Relaxed structures from a DFT study of these cases:
- an As vacancy with added H near the interface of Al2O3 on As-terminated GaAs(001)
- an As vacancy near the interface of Al2O3 on As-terminated GaAs(001)

They can include metastable forms and reference structures, such as a clean host or a free molecule. Learned potentials proposed many of the starting structures, and made any amorphous part.

A periodic cell (Al56As55Ga48H5O78, charge +1, net moment 1 μB), relaxed in r2SCAN:
242
Lattice="11.3358 0 0 0 11.3358 0 -0.0883 -0.3394 31.3893" pbc="T T T"
As 9.628 3.465 0.051
As 3.637 3.515 0.275
As 1.121 6.522 0.273
As 7.551 7.312 0.308
As 0.878 0.404 0.383
H 0.057 5.468 0.527
As 10.334 10.022 0.557
As 4.865 10.154 0.74
As 6.576 0.587 0.92
Ga 8.589 5.285 1.393
Ga 11.174 2.519 1.618
Ga 2.713 5.27 1.689
Ga 5.393 2.676 1.75
Ga 0.048 8.071 1.809
Ga 5.91 8.182 1.874
Ga 2.768 11.022 1.882
Ga 8.589 10.941 2.078
As 7.087 3.973 2.997
As 4.251 6.739 3.039
As 9.854 6.68 3.118
As 1.329 3.849 3.15
As 1.456 9.485 3.245
As 4.139 1.166 3.281
As 9.952 1.163 3.291
As 7.158 9.538 3.448
Ga 5.664 5.328 4.482
Ga 11.286 5.296 4.548
Ga 8.428 2.576 4.563
Ga 2.887 8.072 4.603
Ga 0.02 10.973 4.62
Ga 2.728 2.545 4.672
Ga 8.566 8.045 4.706
Ga 5.621 11.039 4.652
As 7.071 1.12 6.013
As 9.873 3.925 6.02
As 4.245 3.951 5.986
As 1.415 6.683 5.987
As 7.046 6.681 6.03
As 9.958 9.548 6.043
As 4.233 9.56 6.025
As 1.392 1.055 6.067
Ga 5.642 2.524 7.409
Ga 11.288 2.48 7.426
Ga 2.829 5.318 7.435
Ga 0.044 8.128 7.417
Ga 5.667 8.153 7.42
Ga 8.501 10.996 7.402
Ga 8.472 5.306 7.453
Ga 2.827 10.976 7.456
As 4.257 1.086 8.836
As 1.4 3.884 8.838
As 9.923 6.739 8.823
As 4.243 6.752 8.847
As 7.09 9.574 8.828
As 9.9 1.061 8.859
As 7.06 3.894 8.864
As 1.42 9.542 8.86
Ga -0.025 5.305 10.233
Ga 5.659 5.338 10.248
Ga 8.521 8.159 10.233
Ga -0.013 10.952 10.249
Ga 5.686 11.01 10.236
Ga 2.826 2.478 10.257
Ga 8.485 2.485 10.262
Ga 2.842 8.154 10.277
As 1.413 1.027 11.644
As 7.112 1.055 11.694
As 4.25 3.932 11.662
As 9.866 3.938 11.675
As 1.407 6.701 11.656
As 7.113 6.737 11.662
As 4.263 9.608 11.655
As 9.898 9.553 11.698
Ga 11.278 2.444 12.971
Ga 5.705 2.533 13.036
Ga 5.728 8.208 13.001
Ga 2.802 5.301 13.098
Ga -0.019 8.091 13.054
Ga 2.852 10.997 13.103
Ga 8.46 5.339 13.161
Ga 8.53 10.996 13.152
As 4.288 1.171 14.442
As 1.377 3.768 14.401
As 4.299 6.844 14.431
As 1.409 9.488 14.445
As 9.978 1.093 14.508
As 7.102 3.851 14.61
As 9.97 6.681 14.606
As 7.036 9.56 14.562
Ga 5.285 5.04 15.681
Ga 8.836 8.471 15.802
Ga 2.803 2.457 15.932
Ga 11.271 5.005 15.919
Ga 2.868 8.191 15.919
Ga 0.166 11.01 15.876
Ga 5.683 11.153 15.905
Ga 8.573 2.406 16.084
As 1.96 6.07 16.978
As 3.747 10.198 17.172
As 9.593 10.252 17.157
As 1.897 0.617 17.38
As 3.734 4.337 17.386
As 7.036 1.062 17.528
As 10.174 3.558 17.502
H 5.941 2.155 17.647
H 6.572 7.446 18.22
H 1.545 6.302 18.41
Al 8.671 5.156 18.597
Al 10.015 9.844 19.445
Al 4.226 10.277 19.553
O 9.693 6.106 19.69
Al 6.355 7.47 19.777
O 10.875 8.329 19.954
O 5.311 0.309 20.113
O 5.025 8.777 20.137
O 8.382 10.134 20.113
O 8.196 4.301 20.182
O 2.209 7.493 20.248
O 2.543 10.328 20.18
O 2.708 1.986 20.28
Al 7.249 0.114 20.362
O 5.461 3.259 20.438
Al 1.166 9.075 20.41
O 0.042 10.656 20.418
Al 1.459 0.571 20.462
O 5.106 6.276 20.451
O 8.234 1.59 20.59
Al 4.426 1.807 20.603
O 0.241 1.962 20.625
O 0.339 4.634 20.626
Al 3.909 7.557 20.749
Al 7.224 3.058 20.843
O 2.833 4.688 20.805
Al 1.531 5.911 20.815
O 7.732 7.741 20.829
Al 9.871 4.755 20.946
Al 9.572 7.414 20.925
Al 1.516 3.269 20.96
Al 4.585 4.716 21.154
Al 9.969 1.66 21.316
Al 7.856 9.213 21.919
O 9.689 3.266 22.099
O 9.73 6.058 22.184
O 9.598 8.903 22.157
O 1.046 9.052 22.185
O 7.201 10.903 22.155
O 1.758 0.619 22.312
O 4.382 1.702 22.369
Al 10.918 10.12 22.425
O 10.132 0.399 22.518
O 1.303 6.364 22.529
O 3.734 7.7 22.482
O 6.995 2.901 22.618
O 1.47 3.444 22.899
O 4.838 4.551 22.867
O 4.135 10.241 22.938
Al 3.394 0.387 23.05
Al 2.043 7.907 23.054
O 6.659 8.514 23.193
Al 4.915 8.804 23.289
Al 8.558 3.061 23.447
Al 5.439 2.595 23.475
Al 1.335 1.803 23.602
Al 1.295 5.056 23.728
Al 7.505 0.22 23.788
Al 9.524 5.937 23.914
O 11.201 10.336 24.218
O 8.626 1.545 24.259
O 5.999 0.935 24.384
O 8.477 4.515 24.383
O 2.733 1.131 24.52
O 8.742 7.397 24.469
Al 10.04 0.411 24.573
O -0.047 1.807 24.637
Al 4.59 5.064 24.605
O 2.745 5.61 24.605
O 8.65 10.406 24.581
O 11.085 5.369 24.665
O 2.04 8.489 24.702
Al 6.717 7.665 24.848
O 4.93 3.323 24.962
O 6.272 5.934 25.042
O 4.907 8.24 24.961
Al 9.104 8.881 25.37
Al 0.765 9.525 25.438
Al 3.471 9.004 25.837
Al 7.489 4.896 25.858
Al 5.602 0.364 26.022
O 4.24 10.597 25.961
Al 2.848 0.551 26.212
O 7.554 8.517 26.283
O 10.714 8.745 26.317
Al -0.03 1.987 26.425
Al 2.723 6.033 26.398
O 1.904 10.352 26.429
O 10.294 0.508 26.52
O 4.142 5.043 26.502
Al 10.81 5.126 26.503
O 8.98 5.629 26.623
Al 4.718 3.388 26.741
O 1.703 1.883 26.831
O 6.988 0.056 26.941
O 4.454 1.517 26.854
O 10.597 3.472 26.982
O 6.546 3.829 26.973
O 1.128 5.612 26.978
O 3.157 7.681 26.989
Al 7.692 8.395 28.01
Al 11.101 8.673 28.137
Al 10.32 0.305 28.293
O 3.746 3.153 28.435
Al 8.825 5.66 28.404
O 7.403 6.728 28.497
Al 1.728 2.366 28.578
O 9.388 8.592 28.639
Al 6.937 0.137 28.659
O 11.197 1.768 28.721
Al 6.81 3.568 28.747
O 10.542 5.519 28.677
O 1.035 7.618 28.706
O 0.184 10.332 28.681
Al 4.439 1.397 28.763
Al 2.956 7.705 28.783
O 8.479 4.021 28.888
Al 1.04 5.737 28.919
O 5.135 -0.24 28.999
O 6.232 1.928 29.004
O 8.793 0.002 29.131
O 2.656 0.887 29.071
Al 10.532 3.535 29.07
O 2.905 5.893 29.088
O 1.054 3.894 29.158
O 7.087 9.528 29.243
O 4.836 7.782 29.306
O 5.657 4.852 29.411
O 2.945 9.428 29.387
Al 3.9 4.488 29.645
Al 1.749 10.74 29.558
Al 4.767 9.543 29.742
Al 6.098 6.562 29.754
Al 8.782 9.716 29.981
H 6.862 0.416 30.853

A periodic cell (Al56As55Ga48H5O78, charge +2), relaxed in r2SCAN:
242
Lattice="11.3358 0 0 0 11.3358 0 -0.0883 -0.3394 31.3893" pbc="T T T"
As 9.617 3.468 0.043
As 3.622 3.514 0.279
As 1.1 6.521 0.264
As 7.548 7.325 0.312
As 0.868 0.416 0.379
H 0.036 5.47 0.528
As 10.331 10.035 0.565
As 4.852 10.168 0.742
As 6.563 0.598 0.918
Ga 8.578 5.294 1.384
Ga 11.158 2.532 1.616
Ga 5.378 2.684 1.749
Ga 2.698 5.28 1.68
Ga 0.034 8.082 1.799
Ga 5.896 8.194 1.869
Ga 2.752 11.036 1.879
Ga 8.572 10.954 2.074
As 7.066 3.993 2.984
As 4.227 6.757 3.027
As 1.306 3.869 3.143
As 9.834 6.697 3.106
As 1.434 9.5 3.236
As 4.117 1.182 3.276
As 9.928 1.182 3.284
As 7.136 9.556 3.443
Ga 8.399 2.597 4.548
Ga 5.638 5.347 4.464
Ga 11.261 5.317 4.535
Ga 2.862 8.09 4.59
Ga -0.005 10.99 4.605
Ga 5.595 11.058 4.639
Ga 2.702 2.564 4.659
Ga 8.544 8.062 4.692
As 7.036 1.148 5.998
As 4.212 3.978 5.97
As 9.835 3.955 6.003
As 1.381 6.711 5.973
As 7.011 6.707 6.013
As 4.199 9.586 6.011
As 9.925 9.574 6.03
As 1.358 1.08 6.053
Ga 11.246 2.51 7.397
Ga 5.604 2.552 7.388
Ga 2.791 5.346 7.412
Ga 8.431 5.336 7.434
Ga 0.01 8.157 7.399
Ga 5.631 8.181 7.396
Ga 2.791 11.003 7.436
Ga 8.465 11.026 7.378
As 4.211 1.121 8.818
As 9.854 1.101 8.834
As 1.349 3.919 8.811
As 7.012 3.93 8.847
As 4.198 6.788 8.822
As 9.876 6.776 8.804
As 1.377 9.577 8.845
As 7.045 9.612 8.803
Ga 2.765 2.513 10.221
Ga 8.438 2.523 10.233
Ga 11.259 5.339 10.203
Ga 5.602 5.374 10.219
Ga 8.475 8.205 10.201
Ga 5.641 11.045 10.207
Ga 11.277 10.999 10.216
Ga 2.801 8.189 10.251
As 1.355 1.073 11.627
As 4.17 3.978 11.629
As 1.348 6.741 11.627
As 7.057 6.783 11.623
As 4.211 9.653 11.633
As 7.058 1.101 11.669
As 9.815 3.976 11.655
As 9.842 9.616 11.666
Ga 11.218 2.484 12.956
Ga 5.622 2.573 12.976
Ga 11.267 8.158 12.998
Ga 5.68 8.252 12.96
Ga 2.716 5.333 13.073
Ga 8.4 5.389 13.11
Ga 2.796 11.043 13.071
Ga 8.484 11.059 13.126
As 4.22 1.223 14.414
As 1.292 3.804 14.419
As 4.218 6.9 14.379
As 1.345 9.547 14.417
As 9.923 1.151 14.52
As 7 3.912 14.539
As 9.905 6.762 14.541
As 6.979 9.617 14.527
Ga 5.15 5.064 15.591
Ga 8.812 8.575 15.729
Ga 5.635 -0.12 15.859
Ga 2.741 2.484 15.929
Ga 11.19 5.129 15.872
Ga 2.797 8.238 15.874
Ga 0.119 11.05 15.879
Ga 8.415 2.458 16
As 1.885 6.138 16.959
As 3.728 10.218 17.138
As 9.56 10.275 17.185
As 1.887 0.612 17.395
As 9.865 3.804 17.409
As 3.663 4.404 17.365
As 6.977 1.104 17.502
H 5.865 2.18 17.631
H 1.462 6.383 18.385
H 7.151 6.484 18.624
Al 8.584 5.273 18.771
Al 10.067 9.822 19.454
Al 4.3 10.208 19.505
O 9.713 6.127 19.765
Al 6.456 7.276 19.951
O 10.928 8.308 19.977
O 5.13 8.624 19.961
O 5.371 0.23 20.123
O 8.437 10.117 20.143
O 2.255 7.445 20.238
O 2.63 10.265 20.174
O 2.755 1.949 20.281
O 8.131 4.371 20.264
Al 7.299 0.087 20.411
Al 1.509 0.547 20.445
O 5.482 3.201 20.448
Al 1.229 9.049 20.412
O 0.116 10.631 20.399
O 5.146 6.188 20.516
O 8.263 1.588 20.573
Al 4.467 1.733 20.614
O 0.276 1.944 20.602
O 0.361 4.616 20.634
Al 3.954 7.509 20.722
O 2.855 4.643 20.807
Al 1.566 5.879 20.832
Al 7.24 3.034 20.877
O 7.807 7.736 20.911
Al 1.545 3.238 20.97
Al 9.91 4.755 21.003
Al 9.664 7.43 21.017
Al 4.59 4.627 21.195
Al 10.007 1.646 21.306
Al 7.925 9.218 21.994
O 9.7 3.25 22.087
O 9.798 6.05 22.241
O 9.673 8.908 22.198
O 1.106 9.032 22.185
O 7.26 10.901 22.192
O 1.784 0.591 22.305
O 4.417 1.661 22.378
Al 11.002 10.13 22.443
O 10.183 0.391 22.503
O 1.354 6.34 22.54
O 3.79 7.7 22.451
O 7.022 2.86 22.641
O 1.492 3.42 22.903
O 4.859 4.492 22.894
O 4.191 10.225 22.901
Al 3.418 0.351 23.056
Al 2.098 7.885 23.059
O 6.694 8.51 23.216
Al 4.949 8.793 23.312
Al 5.461 2.554 23.504
Al 8.59 3.036 23.462
Al 1.359 1.776 23.61
Al 7.543 0.207 23.836
Al 1.326 5.034 23.753
Al 9.557 5.917 23.972
O -0.064 10.351 24.226
O 8.673 1.523 24.275
O 6.03 0.916 24.405
O 8.501 4.491 24.39
O 2.754 1.095 24.522
O 8.76 7.385 24.478
Al 10.085 0.395 24.604
O -0.018 1.802 24.649
Al 4.615 5.03 24.632
O 2.781 5.592 24.616
O 8.701 10.382 24.589
O 11.122 5.352 24.696
O 2.082 8.477 24.701
Al 6.74 7.64 24.871
O 4.945 3.287 24.986
O 6.297 5.906 25.044
O 4.929 8.213 24.971
Al 9.126 8.857 25.397
Al 0.803 9.506 25.449
Al 7.509 4.866 25.87
Al 3.495 8.988 25.858
O 4.27 10.577 25.945
Al 5.624 0.347 26.044
Al 2.874 0.532 26.224
O 7.57 8.504 26.295
O 10.744 8.73 26.316
Al -0.002 1.976 26.445
Al 2.758 6.013 26.419
O 1.945 10.322 26.447
O 10.327 0.489 26.525
O 4.176 5.023 26.516
Al 10.841 5.118 26.549
O 8.994 5.619 26.615
O 1.732 1.866 26.839
Al 4.739 3.364 26.765
O 7.02 0.04 26.945
O 4.47 1.491 26.87
O 10.61 3.456 26.99
O 6.567 3.803 26.984
O 1.169 5.586 26.992
O 3.184 7.663 27
Al 7.705 8.386 28.024
Al 11.122 8.658 28.147
Al 10.341 0.289 28.301
O 3.762 3.137 28.446
Al 8.839 5.655 28.399
O 7.415 6.717 28.5
Al 1.754 2.357 28.591
O 10.565 5.519 28.635
O 9.405 8.581 28.639
Al 6.958 0.122 28.666
O 11.219 1.753 28.716
O 1.057 7.604 28.707
O 0.204 10.317 28.685
Al 4.455 1.38 28.781
Al 6.832 3.554 28.762
Al 2.974 7.694 28.795
O 8.501 4.016 28.883
Al 1.063 5.725 28.935
O 5.153 -0.258 28.991
O 6.249 1.913 29.011
O 8.813 -0.007 29.134
O 2.674 0.874 29.086
Al 10.544 3.515 29.069
O 2.928 5.882 29.101
O 1.063 3.882 29.165
O 4.852 7.776 29.31
O 7.107 9.523 29.251
O 5.677 4.838 29.42
O 2.956 9.417 29.396
Al 1.762 10.729 29.572
Al 3.919 4.475 29.658
Al 6.109 6.552 29.759
Al 4.775 9.534 29.75
Al 8.8 9.708 29.987
H 6.849 0.427 30.852

A periodic cell (Al56As55Ga48H5O78, charge +1, net moment 1 μB), relaxed in r2SCAN:
242
Lattice="11.3358 0 0 0 11.3358 0 -0.0883 -0.3394 31.3893" pbc="T T T"
As 9.623 3.469 0.043
As 3.634 3.52 0.269
As 1.112 6.523 0.265
As 7.548 7.315 0.31
As 0.871 0.409 0.38
H 0.047 5.469 0.515
As 10.329 10.027 0.556
As 4.857 10.158 0.741
As 6.566 0.591 0.919
Ga 8.578 5.285 1.391
Ga 11.16 2.523 1.62
Ga 2.702 5.27 1.687
Ga 5.381 2.678 1.753
Ga 0.036 8.071 1.804
Ga 5.899 8.182 1.872
Ga 2.756 11.024 1.883
Ga 8.576 10.942 2.078
As 7.072 3.977 2.994
As 4.234 6.742 3.037
As 1.313 3.853 3.149
As 9.84 6.682 3.113
As 1.44 9.486 3.242
As 4.123 1.168 3.28
As 9.935 1.166 3.29
As 7.143 9.54 3.448
Ga 5.645 5.33 4.481
Ga 11.267 5.299 4.549
Ga 8.406 2.577 4.564
Ga 2.867 8.073 4.604
Ga 0 10.973 4.619
Ga 2.708 2.546 4.672
Ga 8.549 8.045 4.705
Ga 5.601 11.04 4.653
As 7.046 1.124 6.014
As 9.846 3.932 6.018
As 4.223 3.955 5.984
As 1.391 6.688 5.987
As 7.024 6.684 6.028
As 4.209 9.563 6.024
As 9.936 9.55 6.043
As 1.368 1.057 6.066
Ga 5.614 2.527 7.412
Ga 11.256 2.482 7.421
Ga 2.803 5.321 7.434
Ga 0.017 8.129 7.423
Ga 5.643 8.157 7.418
Ga 8.475 10.996 7.402
Ga 8.442 5.308 7.46
Ga 2.799 10.976 7.458
As 4.225 1.089 8.837
As 1.364 3.889 8.829
As 9.888 6.745 8.829
As 4.217 6.756 8.841
As 7.059 9.579 8.827
As 9.868 1.067 8.854
As 7.027 3.897 8.872
As 1.39 9.544 8.867
Ga 2.779 2.478 10.249
Ga 11.275 5.304 10.233
Ga 8.483 8.167 10.243
Ga 5.656 11.016 10.239
Ga 11.282 10.957 10.249
Ga 8.447 2.477 10.269
Ga 5.625 5.348 10.254
Ga 2.818 8.152 10.279
As 1.37 1.031 11.648
As 1.366 6.707 11.648
As 7.082 1.045 11.71
As 4.193 3.937 11.651
As 9.83 3.933 11.675
As 7.072 6.746 11.669
As 4.234 9.613 11.655
As 9.853 9.576 11.702
Ga 11.225 2.434 12.984
Ga 5.649 2.532 13.005
Ga 11.265 8.101 13.04
Ga 5.715 8.245 13.02
Ga 2.733 5.291 13.093
Ga 2.817 11.001 13.097
Ga 8.452 5.362 13.159
Ga 8.478 10.969 13.21
As 4.252 1.175 14.441
As 1.316 3.751 14.431
As 4.233 6.859 14.39
As 1.363 9.503 14.428
As 9.938 1.094 14.55
As 7.032 3.864 14.569
As 9.911 6.755 14.577
As 7.048 9.505 14.626
Ga 5.186 5.036 15.607
Ga 11.18 5.085 15.841
Ga 2.767 2.44 15.947
Ga 2.802 8.185 15.889
Ga 0.114 10.966 15.911
Ga 5.663 11.122 15.86
Ga 8.455 2.412 16.05
Ga 8.576 8.166 16.15
As 1.887 6.082 16.961
As 3.728 10.178 17.141
As 9.571 10.164 17.153
As 1.891 0.573 17.4
As 9.884 3.795 17.441
As 3.685 4.365 17.371
As 7.003 1.019 17.524
H 5.896 2.097 17.687
H 1.466 6.323 18.393
H 7.079 6.467 18.642
Al 8.568 5.358 18.699
Al 10.066 9.851 19.424
Al 4.29 10.222 19.497
O 9.697 6.174 19.736
Al 6.445 7.287 19.948
O 10.93 8.339 19.985
O 5.126 8.648 19.974
O 5.342 0.255 20.108
O 8.123 4.412 20.213
O 2.25 7.478 20.231
O 8.441 10.139 20.153
O 2.625 10.289 20.18
Al 7.294 0.125 20.331
O 2.742 1.984 20.269
Al 1.502 0.575 20.413
O 5.471 3.228 20.431
Al 1.224 9.078 20.408
O 0.106 10.659 20.411
O 8.259 1.625 20.549
O 5.126 6.211 20.528
Al 4.455 1.759 20.591
O 0.266 1.971 20.583
O 0.345 4.647 20.613
Al 3.946 7.535 20.72
Al 7.237 3.077 20.841
O 2.836 4.671 20.795
Al 1.549 5.911 20.805
Al 1.528 3.269 20.944
Al 9.883 4.789 20.948
O 7.795 7.766 20.901
Al 9.651 7.465 20.998
Al 4.571 4.647 21.177
Al 9.995 1.678 21.28
Al 7.92 9.274 21.942
O 9.686 3.286 22.057
O 9.785 6.074 22.211
O 9.661 8.938 22.196
O 1.101 9.063 22.182
O 7.239 10.948 22.151
O 1.774 0.623 22.286
O 4.408 1.688 22.36
O 3.784 7.727 22.449
Al 10.993 10.165 22.41
O 10.171 0.43 22.494
O 1.346 6.368 22.521
O 7.011 2.9 22.613
O 1.479 3.448 22.884
O 4.839 4.507 22.881
O 4.166 10.25 22.928
Al 3.404 0.384 23.036
Al 2.091 7.913 23.045
O 6.694 8.554 23.202
Al 4.948 8.822 23.298
Al 8.578 3.07 23.43
Al 5.452 2.59 23.477
Al 1.348 1.804 23.585
Al 1.317 5.061 23.726
Al 7.531 0.241 23.793
Al 9.551 5.943 23.938
O 11.258 10.382 24.205
O 8.658 1.56 24.251
O 6.023 0.945 24.388
O 8.498 4.519 24.374
O 2.743 1.127 24.507
O 8.755 7.404 24.467
Al 10.071 0.428 24.568
O -0.027 1.833 24.629
Al 4.606 5.052 24.616
O 2.77 5.611 24.602
O 8.686 10.42 24.57
O 11.114 5.376 24.675
O 2.072 8.494 24.693
Al 6.741 7.668 24.847
O 4.949 3.313 24.973
O 6.291 5.933 25.028
O 4.928 8.237 24.958
Al 9.12 8.892 25.365
Al 0.794 9.537 25.422
Al 3.492 9.009 25.838
Al 7.506 4.893 25.852
O 4.263 10.6 25.944
Al 5.621 0.37 26.023
Al 2.868 0.556 26.204
O 7.571 8.53 26.278
O 10.737 8.76 26.296
Al -0.007 2.001 26.418
Al 2.747 6.036 26.4
O 1.933 10.35 26.426
O 10.319 0.52 26.51
O 4.165 5.045 26.501
Al 10.834 5.135 26.521
O 8.993 5.635 26.61
Al 4.736 3.387 26.75
O 1.723 1.887 26.828
O 7.008 0.062 26.939
O 4.466 1.515 26.856
O 10.612 3.477 26.98
O 6.565 3.831 26.972
O 1.156 5.612 26.979
O 3.179 7.684 26.986
Al 7.708 8.407 28.006
Al 11.121 8.684 28.123
Al 10.338 0.316 28.284
O 3.761 3.158 28.434
Al 8.837 5.671 28.393
O 7.417 6.739 28.491
Al 1.742 2.373 28.579
O 10.559 5.533 28.647
O 9.407 8.603 28.623
Al 6.953 0.142 28.659
O 11.215 1.775 28.719
Al 6.827 3.575 28.749
O 1.051 7.626 28.694
O 0.2 10.341 28.67
Al 4.451 1.4 28.768
Al 2.971 7.712 28.779
O 8.495 4.034 28.881
Al 1.057 5.746 28.923
O 5.149 -0.237 28.994
O 6.246 1.934 29.001
O 8.812 0.015 29.121
O 2.669 0.893 29.075
Al 10.544 3.538 29.07
O 2.922 5.902 29.089
O 1.065 3.902 29.156
O 7.11 9.54 29.238
O 4.85 7.794 29.299
O 5.672 4.859 29.406
O 2.953 9.435 29.384
Al 3.915 4.493 29.648
Al 1.757 10.748 29.562
Al 6.11 6.571 29.75
Al 4.77 9.551 29.745
Al 8.805 9.73 29.969
H 6.856 0.419 30.852

A periodic cell (Al56As55Ga48H5O78), relaxed in r2SCAN:
242
Lattice="11.3358 0 0 0 11.3358 0 -0.0883 -0.3394 31.3893" pbc="T T T"
As 9.629 3.455 0.043
As 3.646 3.517 0.257
As 1.127 6.517 0.272
As 7.545 7.288 0.306
As 0.875 0.387 0.383
H 0.059 5.459 0.497
As 10.326 10.005 0.541
As 4.862 10.132 0.737
As 6.57 0.568 0.925
Ga 8.577 5.256 1.396
Ga 11.164 2.493 1.618
Ga 2.705 5.246 1.696
Ga 5.384 2.657 1.754
Ga 0.039 8.044 1.813
Ga 5.903 8.149 1.874
Ga 2.763 10.993 1.885
Ga 8.582 10.909 2.082
As 7.084 3.938 3.006
As 4.247 6.704 3.049
As 9.848 6.644 3.12
As 1.323 3.813 3.154
As 1.451 9.452 3.248
As 4.134 1.135 3.284
As 9.948 1.129 3.296
As 7.153 9.501 3.453
Ga 5.659 5.287 4.5
Ga 8.42 2.531 4.581
Ga 11.278 5.254 4.561
Ga 2.878 8.032 4.617
Ga 0.013 10.932 4.634
Ga 2.72 2.504 4.686
Ga 8.559 8 4.719
Ga 5.614 10.999 4.665
As 7.067 1.07 6.031
As 4.245 3.9 6
As 9.869 3.877 6.034
As 1.412 6.634 6
As 7.048 6.627 6.048
As 4.231 9.511 6.039
As 1.391 1.004 6.082
As 9.957 9.496 6.056
Ga 11.28 2.422 7.448
Ga 5.637 2.469 7.439
Ga 0.037 8.069 7.445
Ga 5.668 8.1 7.442
Ga 8.496 10.934 7.426
Ga 8.466 5.243 7.489
Ga 2.828 5.264 7.455
Ga 2.82 10.917 7.485
As 4.258 1.02 8.861
As 9.899 0.992 8.878
As 1.398 3.822 8.85
As 7.063 3.817 8.903
As 4.255 6.685 8.862
As 9.916 6.679 8.853
As 1.419 9.473 8.89
As 7.091 9.512 8.854
Ga 2.814 2.407 10.28
Ga 8.479 2.381 10.316
Ga 11.304 5.23 10.26
Ga 5.668 5.277 10.287
Ga 2.858 8.079 10.305
Ga 8.514 8.092 10.285
Ga -0.029 10.874 10.287
Ga 5.691 10.947 10.279
As 1.409 0.947 11.669
As 9.867 3.848 11.698
As 4.247 3.852 11.677
As 1.412 6.627 11.662
As 7.107 6.671 11.709
As 4.28 9.529 11.685
As 7.135 0.93 11.773
As 9.886 9.49 11.75
Ga 11.255 2.337 13.011
Ga 5.708 2.444 13.046
Ga 2.78 5.208 13.11
Ga -0.018 8.008 13.071
Ga 5.777 8.192 13.088
Ga 2.863 10.918 13.125
Ga 8.506 5.283 13.198
Ga 8.49 10.811 13.332
As 1.389 3.641 14.426
As 4.267 6.778 14.407
As 4.326 1.063 14.469
As 1.408 9.422 14.451
As 9.966 1.009 14.586
As 7.095 3.781 14.612
As 9.999 6.643 14.594
As 7.144 9.269 14.79
Ga 5.238 4.96 15.621
Ga 11.239 4.93 15.844
Ga 2.838 8.099 15.925
Ga 0.12 10.864 15.934
Ga 5.728 10.967 15.88
Ga 2.83 2.345 15.951
Ga 8.554 2.363 16.133
Ga 8.77 7.664 16.521
As 1.936 5.975 16.971
As 9.589 9.949 17.107
As 3.741 10.114 17.166
As 1.897 0.517 17.392
As 3.741 4.269 17.375
As 7.048 0.926 17.53
As 9.983 3.727 17.536
H 5.953 2.011 17.693
Al 8.669 5.653 18.386
H 1.522 6.201 18.413
H 6.885 6.628 18.607
Al 10.066 9.899 19.398
Al 4.272 10.267 19.52
O 9.684 6.281 19.671
Al 6.402 7.335 19.959
O 10.929 8.4 20.009
O 5.095 8.722 20.05
O 5.309 0.321 20.085
O 8.097 4.513 20.092
O 8.458 10.212 20.145
O 2.711 2.048 20.247
O 2.226 7.546 20.226
O 2.609 10.356 20.195
Al 7.286 0.191 20.259
Al 1.482 0.634 20.396
O 5.434 3.295 20.403
Al 1.213 9.142 20.409
O 0.089 10.72 20.402
O 8.228 1.7 20.512
Al 4.428 1.823 20.562
O 0.239 2.022 20.564
O 0.294 4.71 20.571
O 5.077 6.272 20.569
Al 3.911 7.594 20.743
Al 7.227 3.188 20.761
O 2.786 4.734 20.772
Al 9.795 4.857 20.819
Al 1.494 5.978 20.763
Al 1.48 3.336 20.901
O 7.766 7.836 20.897
Al 9.617 7.528 20.97
Al 9.957 1.747 21.243
Al 4.522 4.698 21.155
Al 7.9 9.343 21.912
O 9.64 3.358 22
O 9.734 6.117 22.148
O 7.209 11.01 22.11
O 9.634 8.997 22.199
O 1.082 9.134 22.185
O 1.749 0.679 22.27
O 4.379 1.745 22.335
Al 10.963 10.228 22.381
O 10.146 0.501 22.473
O 1.306 6.428 22.494
O 3.744 7.783 22.472
O 6.977 2.982 22.555
O 1.444 3.502 22.853
O 4.782 4.539 22.866
Al 3.378 0.447 23.014
Al 2.05 7.965 23.038
O 4.135 10.309 22.953
O 6.671 8.621 23.203
Al 4.923 8.878 23.292
Al 5.425 2.668 23.431
Al 8.539 3.137 23.371
Al 1.319 1.862 23.555
Al 7.5 0.304 23.745
Al 1.284 5.11 23.679
Al 9.519 5.991 23.87
O 8.623 1.63 24.208
O 11.224 10.445 24.185
O 8.473 4.572 24.348
O 5.999 0.998 24.362
Al 10.036 0.495 24.523
O 2.716 1.19 24.489
O 8.736 7.442 24.451
O 8.653 10.487 24.547
O -0.051 1.891 24.609
Al 4.572 5.095 24.598
O 11.079 5.419 24.63
O 2.729 5.652 24.582
O 2.033 8.535 24.691
Al 6.716 7.718 24.829
O 4.951 3.363 24.955
O 6.263 5.98 25.017
O 4.903 8.284 24.954
Al 9.096 8.949 25.324
Al 0.762 9.598 25.399
Al 7.487 4.939 25.829
Al 3.462 9.053 25.822
O 4.236 10.646 25.939
Al 5.601 0.414 25.992
Al 2.846 0.602 26.179
O 7.557 8.573 26.26
O 10.71 8.815 26.274
Al -0.026 2.045 26.392
Al 2.703 6.077 26.373
O 1.903 10.403 26.408
O 10.293 0.575 26.492
O 4.119 5.077 26.482
Al 10.803 5.163 26.455
O 8.983 5.663 26.61
Al 4.719 3.428 26.728
O 4.45 1.559 26.838
O 1.701 1.928 26.813
O 6.976 0.1 26.927
O 10.602 3.52 26.97
O 6.546 3.882 26.961
O 1.106 5.663 26.96
O 3.148 7.721 26.97
Al 7.7 8.434 27.985
Al 11.105 8.722 28.096
Al 10.322 0.359 28.261
O 3.741 3.189 28.422
Al 8.826 5.692 28.394
O 7.406 6.769 28.481
Al 6.933 0.173 28.644
Al 1.725 2.404 28.562
O 9.396 8.633 28.606
O 11.2 1.812 28.716
Al 6.806 3.606 28.732
O 10.534 5.551 28.706
O 1.026 7.66 28.686
O 0.181 10.379 28.652
Al 4.434 1.432 28.75
Al 2.952 7.74 28.763
O 8.474 4.056 28.883
Al 1.028 5.777 28.907
O 5.133 -0.205 28.999
O 6.228 1.965 28.988
O 8.798 0.047 29.103
O 2.65 0.922 29.057
Al 10.536 3.577 29.07
O 1.059 3.934 29.143
O 2.898 5.931 29.074
O 7.102 9.566 29.223
O 4.837 7.818 29.285
O 5.647 4.889 29.389
O 2.94 9.462 29.368
Al 1.742 10.775 29.541
Al 3.891 4.522 29.634
Al 6.098 6.595 29.736
Al 4.756 9.575 29.734
Al 8.799 9.763 29.946
H 6.864 0.394 30.858
